Simulation summary

r2SCAN meta-GGA gives the (20-1) monoclinic cobalt vanadium selenide CoV2Se4 surface [C2/m, no. 12] (Se termination above VSe, from the bulk band edges) an ionization energy of 5.2 eV. HSE06 hybrid DFT gives the (100) surface of Na2UO2(BO3) [Cmcm] (ending in NaO over UO3B, from the bulk band edges) an ionization energy of 5.1 eV.